| crystal | space group | system | functional | mean distance from S to its 4 nearest neighbours [Å] |
|---|---|---|---|---|
| Li3PSe2S2 | Fmm2 | 1 + 1 superlattice | DFT-PBE | 2.383 |